First-principles data

| Formula | Space group | Case | Method | Remark | Result |
|---|---|---|---|---|---|
| Sc₃Ir₃BeSi₂ | P6̄2m, no. 189 | - | r²SCAN | - | computed band gap 0.00 eV |
| Li₃Cu₂FeO₆ | C2/m, no. 12 | start: HSE06 | spin-polarised G0W0@HSE06 | - | E(lowest unoccupied d) − E_CBM (G₀W₀/HSE06) 0.00 eV |
| Sr₃In | Fm3̄m, no. 225 | - | r²SCAN | - | volume per atom 40.0 Å³/atom |
| K₂NaInF₆ | Fm3̄m, no. 225 | - | r²SCAN | - | shear modulus G 25.6 GPa; modulus of elasticity 65 GPa |
| chalcopyrite manganese germanium diphosphide | - | - | r²SCAN | - | D_calc 3.82 g/cm^3; energy above the convex hull of competing phases 57 meV atom⁻¹; cohesive energy 3.74 eV per atom |
| NiPd | P4/mmm, no. 123 | - | r²SCAN | - | volume per atom 12.8 Å³/atom |
| LiPbF₃ | Imma, no. 74 | - | PBE | - | net spin moment 0.00 Bohr magnetons per atom |
| AgInF4 | I41/amd | - | r²SCAN | - | E_form -2.21 eV per atom |
| Cs₃Er₂Sb₃ | Pmmn, no. 59 | - | r²SCAN | - | volume per atom 44.3 Å³/atom |
| Y₂Mg₇S₁₀ | P1̄, no. 2 | - | HSE06 | - | computed min. direct gap 3.09 eV |
| FrAlHBr₃ | P2₁/c, no. 14 | - | HSE06+D3 | - | computed min. direct gap 6.32 eV; D_calc 4.28 g/cm^3 |
| GdBiSe3 | R3c | - | r2SCAN+rVV10 | - | fraction of bismuth s states at the valence band edge 5 % |
| Tl₂SiCl₆ | P6₃mc, no. 186 | - | r2SCAN+rVV10 | - | E_form -1.33 eV per atom |
| europium disilicate | C2/m, no. 12 | - | PBEsol | - | ΔE(f → empty bands) in the Hubbard-I limit 8.4 eV |
| NiAlCrO₄ | P2/c, no. 13 | - | r2SCAN+U | - | incompressibility 221 GPa |
| LuCuTe₂ | P2₁/m, no. 11 | - | r²SCAN | - | D_calc 7.55 g/cm^3; energy above the convex hull of competing phases 46 meV atom⁻¹; cohesive energy 4.15 eV per atom |
| Rb₃Mo₂I₉ | R3m, no. 160 | - | r2SCAN+rVV10 | - | spontaneous magnetization 0.00 T |
| CsLiWS4 | I-4 | - | r2SCAN+rVV10 | - | volume per atom 28.0 Å³/atom |
| germane | P4̄3m, no. 215 | - | r2SCAN+D4 | - | D_calc 1.65 g/cm^3 |
| Sr₄CoO₅ | P2₁/m, no. 11 | - | r²SCAN | - | volume per atom 16.1 Å³/atom |
| CsAsF6 | F-43m | - | r²SCAN | - | net spin moment 0.00 Bohr magnetons per atom |
| NiMnIn2O6 | P21/c | - | r2SCAN+U | - | E_form -1.75 eV per atom |
| lanthanum cobalt manganite | C2/m, no. 12 | - | r²SCAN | - | computed min. direct gap 1.15 eV |
| BaGaSnH | P3m1, no. 156 | - | r²SCAN | - | D_calc 5.59 g/cm^3; energy above the convex hull of competing phases -16 meV atom⁻¹; cohesive energy 3.24 eV per atom |
| RbNa2VO4 | Pmn21 | - | r²SCAN | - | volume per atom 16.2 Å³/atom |
| BaFeSb₂ | P4/nmm, no. 129 | - | PBE | - | max. atomic moment 2.56 Bohr magnetons; spontaneous magnetization 0.00 T; absolute spin polarisation at the Fermi level 0.0 %; ferromagnetic stabilization energy relative to the lowest competing magnetic order -232 meV per magnetic atom |
| FeCo2Pd | Fm-3m | - | r²SCAN | - | E_form 0.04 eV per atom |
| Sm₂ReMnB₄ | P2₁/m, no. 11 | - | r²SCAN | 4f moments left out | max. atomic moment 3.11 Bohr magnetons; spontaneous magnetization 0.00 T; absolute spin polarisation at the Fermi level 0.0 %; ferromagnetic stabilization energy relative to the lowest competing magnetic order -18.7 meV per magnetic atom |
| HfRhSn | F-43m | - | PBEsol, harmonic | - | softest optical mode frequency at q = 0 in GGA-PBEsol (negative if unstable) 152 1/cm; PBEsol maximum zone-center phonon frequency without the nonanalytic term 162 1/cm; PBEsol-calculated frequency of the lowest-lying cell-doubling phonon (negative for an unstable mode) 74 1/cm; largest imaginary phonon frequency from PBEsol (shown as negative, 0 if none) 0 1/cm; maximum phonon frequency (PBEsol) 188 1/cm; PBEsol mean phonon frequency ⟨ω⟩ 129 1/cm |
| CuCoMnF₆ | Pc, no. 7 | - | r2SCAN+U | - | E_form -2.36 eV per atom |
| SnBi₂ | R3m, no. 160 | - | r²SCAN | - | signed spin polarisation of the current (majority +, minority −) 0.0 % |
| Cs₂MnPdCl₆ | P4/mmm, no. 123 | - | r2SCAN+U+rVV10 | - | E_form -1.67 eV per atom |